- YRuPdGe2 (I-4m2): DFT-r2SCAN ρλ along the worst axis 21.1 ×10⁻¹⁶ Ω m²
- Sc2Zr4N3S3 (C2/c): DFT-r2SCAN ρλ along the worst axis 32.3 ×10⁻¹⁶ Ω m²
- TiCrGaC (P63mc): DFT-r2SCAN ρλ along the worst axis 68.6 ×10⁻¹⁶ Ω m²
- La6RhIrIn2 (R-3): DFT-r2SCAN ρλ along the worst axis 24.9 ×10⁻¹⁶ Ω m²